Computed values

Crystal & Symmetry & Functional & Remark & net magnetization [Bohr magnetons per atom] \\
\hline
orthorhombic SrCrU$_2$N$_5$ & Immm & r²SCAN & - & 0.00 \\
tetragonal NaBa$_4$CuO$_4$(CO$_3$)$_2$ & I-42m & r²SCAN & - & 0.00 \\
tetragonal BeNiCl & P4/nmm & r2SCAN+rVV10 & the magnetic order is undecided & 0.08 \\
C14 ZrOs$_2$ & - & GGA-PBE & - & 0.00 \\
tetragonal zinc aluminum telluride & I-42m & r2SCAN+rVV10 & - & 0.00 \\
tetragonal BaMoAl$_4$Ge$_2$ & P4/mmm & r²SCAN & - & 0.00 \\
caesium silver antimony chloride double perovskite & - & r²SCAN & - & 0.00 \\
orthorhombic YNiIr$_2$Si$_2$ & Imma & r²SCAN & - & 0.00 \\